{"compound": "OsSe2", "space_group": "Pa-3", "method": "r2SCAN", "shear modulus [GPa]": 118, "Young's modulus [GPa]": 289}
{"compound": "Mn₃ScO₆", "space_group": "P-1", "method": "r2SCAN", "shear modulus [GPa]": 73, "Young's modulus [GPa]": 192}
{"compound": "Ag₂MgAl₂Se₅", "space_group": "P2₁", "method": "r²SCAN+rVV10", "shear modulus [GPa]": 15, "Young's modulus [GPa]": 41}
{"compound": "HfTa₄AlGe₂", "space_group": "I4/mcm", "method": "r2SCAN", "shear modulus [GPa]": 115, "Young's modulus [GPa]": 287}
{"compound": "CsB3Se5", "space_group": "P21/c", "method": "r2SCAN", "shear modulus [GPa]": 16, "Young's modulus [GPa]": 40}
{"compound": "ZnAlSbTe", "space_group": "P3m1", "method": "r²SCAN+rVV10", "shear modulus [GPa]": 28, "Young's modulus [GPa]": 71}
{"compound": "barium diselenide", "space_group": "C222₁", "method": "r²SCAN+rVV10", "shear modulus [GPa]": 13, "Young's modulus [GPa]": 35}
{"compound": "CuPdTe₂", "space_group": "P-3m1", "method": "PBEsol", "shear modulus [GPa]": 28, "Young's modulus [GPa]": 76}
{"compound": "LuGaO₃", "space_group": "R-3", "method": "r2SCAN", "shear modulus [GPa]": 71, "Young's modulus [GPa]": 189}
{"compound": "PaGe", "space_group": "Fm-3m", "method": "PBEsol", "shear modulus [GPa]": 51, "Young's modulus [GPa]": 134}
{"compound": "YSc4O", "space_group": "Cmcm", "method": "r2SCAN", "shear modulus [GPa]": 42, "Young's modulus [GPa]": 105}
{"compound": "SmGaS₃", "space_group": "Pnma", "method": "r2SCAN", "shear modulus [GPa]": 34, "Young's modulus [GPa]": 83}